Simulation summary

## K₂HgFe₂O₅ (P2/c)
r²SCAN+U results
ρ_calc: 4.52 g/cm³
formation energy ΔEcp relative to the most competing phases: 61 meV/atom

## La₅Sb₂As₂Te (P6₃/mmc), non-spin-polarized
r2SCAN meta-GGA results
ρ_calc: 6.12 g/cm³
cohesive energy per atom: 5.00 eV/atom
electronic density of states at the Fermi level N(EF): 0.30 per eV per atom

## KGd₅S₆ (P3̄m1)
r2SCAN meta-GGA results
ρ_calc: 6.06 g/cm³
formation energy ΔEcp relative to the most competing phases: 8 meV/atom
cohesive energy per atom: 5.44 eV/atom
electronic density of states at the Fermi level N(EF): 0.39 per eV per atom

## Ca₂RuOs₂B₅ (C2)
r2SCAN meta-GGA results
ρ_calc: 7.33 g/cm³
formation energy ΔEcp relative to the most competing phases: -10 meV/atom
cohesive energy per atom: 6.22 eV/atom
electronic density of states at the Fermi level N(EF): 0.31 per eV per atom

## UScCoIr₅ (P4/mmm)
DFT (PBE) results
ρ_calc: 17.36 g/cm³
formation energy ΔEcp relative to the most competing phases: 17 meV/atom
cohesive energy per atom: 7.09 eV/atom
electronic density of states at the Fermi level N(EF): 0.84 per eV per atom

## ZrIrB (P6̄2m)
r2SCAN meta-GGA results
ρ_calc: 12.02 g/cm³
formation energy ΔEcp relative to the most competing phases: 105 meV/atom
cohesive energy per atom: 7.21 eV/atom
electronic density of states at the Fermi level N(EF): 0.23 per eV per atom

## LuB3O6 (C2)
r2SCAN meta-GGA results
ρ_calc: 4.25 g/cm³
cohesive energy per atom: 6.90 eV/atom

## Cs₃Pd₂O₄ (Cmcm)
r²SCAN+rVV10 results
ρ_calc: 5.94 g/cm³
formation energy ΔEcp relative to the most competing phases: -115 meV/atom
cohesive energy per atom: 3.70 eV/atom
electronic density of states at the Fermi level N(EF): 0.38 per eV per atom

## WAsOF₇ (P1)
r²SCAN+D4 results
ρ_calc: 4.55 g/cm³
formation energy ΔEcp relative to the most competing phases: 18 meV/atom

## Ca4GdMg4 (I4/mmm)
DFT (PBE) results
ρ_calc: 2.41 g/cm³
formation energy ΔEcp relative to the most competing phases: 8 meV/atom
cohesive energy per atom: 2.00 eV/atom
electronic density of states at the Fermi level N(EF): 0.99 per eV per atom

## RhSeI (P3m1)
rev-vdW-DF2 results
ρ_calc: 7.12 g/cm³
formation energy ΔEcp relative to the most competing phases: 66 meV/atom

## tavorite-type NaFe(SO₄)F
r²SCAN+U results
ρ_calc: 3.36 g/cm³
formation energy ΔEcp relative to the most competing phases: -19 meV/atom

## La₂BiO₃Br₃ (Cmme)
r2SCAN meta-GGA results
ρ_calc: 6.37 g/cm³
cohesive energy per atom: 5.13 eV/atom

## Tb₂BeS₄ (Pm)
r²SCAN+rVV10 results
ρ_calc: 4.74 g/cm³
formation energy ΔEcp relative to the most competing phases: 177 meV/atom

## YRhP (P6̄2m)
r2SCAN meta-GGA results
ρ_calc: 7.21 g/cm³
formation energy ΔEcp relative to the most competing phases: 66 meV/atom
electronic density of states at the Fermi level N(EF): 0.64 per eV per atom

## NaLiMn₃As₃ (R3m)
r2SCAN meta-GGA results
ρ_calc: 4.30 g/cm³
cohesive energy per atom: 3.18 eV/atom
electronic density of states at the Fermi level N(EF): 0.23 per eV per atom